Computed values

formula	symmetry	system	functional	result
Ca2OF2	P-3m1	temperature: 300	Boltzmann equation in r2SCAN	r2SCAN direction-averaged lattice thermal conductivity κL at 300 K 5.82 W/m·K; lattice contribution to the thermal conductivity along the least conducting axis at 300 K, calculated by solving the BTE with the r²SCAN functional 5.80 W/m·K; ratio of maximum to minimum directional lattice thermal conductivity at 300 K from the Boltzmann transport equation with the r2SCAN functional 1.01; mode-averaged phonon linewidth normalized by frequency at 300 K with the r2SCAN meta-GGA 2.9 %; Wigner coherence term as a fraction of the total lattice thermal conductivity at 300 K (r2SCAN, Boltzmann transport) 7 %
LiCaVO4	Cmcm	temperature: 300	Boltzmann equation in r2SCAN	r2SCAN direction-averaged lattice thermal conductivity κL at 300 K 5.4 W/m·K; lattice contribution to the thermal conductivity along the least conducting axis at 300 K, calculated by solving the BTE with the r²SCAN functional 4.39 W/m·K; ratio of maximum to minimum directional lattice thermal conductivity at 300 K from the Boltzmann transport equation with the r2SCAN functional 1.36; average relative linewidth ⟨Γ/ω⟩ at 300 K from the r2SCAN phonon Boltzmann equation 3.7 %; Wigner coherence term as a fraction of the total lattice thermal conductivity at 300 K (r2SCAN, Boltzmann transport) 8 %
NaBi2InO6	P3	temperature: 300	Boltzmann equation in r2SCAN	r2SCAN direction-averaged lattice thermal conductivity κL at 300 K 2.08 W/m·K; lattice contribution to the thermal conductivity along the least conducting axis at 300 K, calculated by solving the BTE with the r²SCAN functional 1.85 W/m·K; ratio of maximum to minimum directional lattice thermal conductivity at 300 K from the Boltzmann transport equation with the r2SCAN functional 1.19; mode-averaged phonon linewidth normalized by frequency at 300 K with the r2SCAN meta-GGA 4.3 %; Wigner coherence term as a fraction of the total lattice thermal conductivity at 300 K (r2SCAN, Boltzmann transport) 23 %
Rh2S3	R-3c	temperature: 300	Boltzmann equation in r2SCAN	r2SCAN direction-averaged lattice thermal conductivity κL at 300 K 26.01 W/m·K
β-LuBO3	-	temperature: 300	Boltzmann equation in r2SCAN	r2SCAN direction-averaged lattice thermal conductivity κL at 300 K 8.8 W/m·K; lattice contribution to the thermal conductivity along the least conducting axis at 300 K, calculated by solving the BTE with the r²SCAN functional 8.55 W/m·K; ratio of maximum to minimum directional lattice thermal conductivity at 300 K from the Boltzmann transport equation with the r2SCAN functional 1.10; average relative linewidth ⟨Γ/ω⟩ at 300 K from the r2SCAN phonon Boltzmann equation 1.7 %; Wigner coherence term as a fraction of the total lattice thermal conductivity at 300 K (r2SCAN, Boltzmann transport) 3 %
LiCaGaN2	P21/c	-	Boltzmann equation in r2SCAN	r2SCAN direction-averaged lattice thermal conductivity κL at 300 K 8.1 W/m·K
LiCdVO4	Cmcm	temperature: 300	Boltzmann equation in r2SCAN	r2SCAN direction-averaged lattice thermal conductivity κL at 300 K 5.7 W/m·K; lattice contribution to the thermal conductivity along the least conducting axis at 300 K, calculated by solving the BTE with the r²SCAN functional 4.56 W/m·K; ratio of maximum to minimum directional lattice thermal conductivity at 300 K from the Boltzmann transport equation with the r2SCAN functional 1.38; average relative linewidth ⟨Γ/ω⟩ at 300 K from the r2SCAN phonon Boltzmann equation 3.8 %; Wigner coherence term as a fraction of the total lattice thermal conductivity at 300 K (r2SCAN, Boltzmann transport) 6 %
Lu2O2S	P-3m1	temperature: 300	Boltzmann equation in r2SCAN	r2SCAN direction-averaged lattice thermal conductivity κL at 300 K 14.8 W/m·K
2H-CuScO2	-	temperature: 300	Boltzmann equation in r2SCAN	r2SCAN direction-averaged lattice thermal conductivity κL at 300 K 23.0 W/m·K; lattice contribution to the thermal conductivity along the least conducting axis at 300 K, calculated by solving the BTE with the r²SCAN functional 20.23 W/m·K; ratio of maximum to minimum directional lattice thermal conductivity at 300 K from the Boltzmann transport equation with the r2SCAN functional 1.42; average relative linewidth ⟨Γ/ω⟩ at 300 K from the r2SCAN phonon Boltzmann equation 1.7 %; Wigner coherence term as a fraction of the total lattice thermal conductivity at 300 K (r2SCAN, Boltzmann transport) 1 %
LiGaF3	P-31m	temperature: 300	Boltzmann equation in r2SCAN	r2SCAN direction-averaged lattice thermal conductivity κL at 300 K 4.01 W/m·K
pyrochlore Nd2Hf2O7	-	temperature: 300	Boltzmann equation in r2SCAN	r2SCAN direction-averaged lattice thermal conductivity κL at 300 K 1.7 W/m·K; lattice contribution to the thermal conductivity along the least conducting axis at 300 K, calculated by solving the BTE with the r²SCAN functional 1.70 W/m·K; ratio of maximum to minimum directional lattice thermal conductivity at 300 K from the Boltzmann transport equation with the r2SCAN functional 1.00; mode-averaged phonon linewidth normalized by frequency at 300 K with the r2SCAN meta-GGA 7.1 %; Wigner coherence term as a fraction of the total lattice thermal conductivity at 300 K (r2SCAN, Boltzmann transport) 32 %
post-perovskite CaPtO3	-	temperature: 300	Boltzmann equation in r2SCAN	r2SCAN direction-averaged lattice thermal conductivity κL at 300 K 26.6 W/m·K